DFT results

According to DFT-PBEsol, tetragonal PtCuMo (I4mm, #107) has a wavenumber of the lowest-lying optical phonon at the Brillouin zone centre (negative if imaginary) of 139.3 cm^-1, a phonon resistivity ρph perpendicular to c at T = 300 K of 12.71 μΩ-cm, a phonon-limited electrical resistivity ρc at 300 K of 17.14 μΩ-cm, a λep of 0.312 and a mean free path of electrons at 300 K of 8.544 nm.
According to DFT-PBEsol, orthorhombic PbCd₂Se₂S₂ (Fmm2, #42) has a wavenumber of the lowest-lying optical phonon at the Brillouin zone centre (negative if imaginary) of 52.58 cm^-1.
According to DFT-PBEsol, Ba3Sc2Cu2O5S2 (I4/mmm) (-0.75% uniaxial strain along [001]) has a wavenumber of the lowest-lying optical phonon at the Brillouin zone centre (negative if imaginary) of 40.80 cm^-1, a relative permittivity εr (electronic contribution, averaged over directions) of 6.070, a n∞ (orientational average) of 2.464 and an extraordinary minus ordinary refractive index of -0.144.
At the DFT-HSE06 level, monoclinic MoW₄Nb (C2/m, #12) (at a pressure of 2 GPa) shows a wavenumber of the lowest-lying optical phonon at the Brillouin zone centre (negative if imaginary) of 157.7 cm^-1.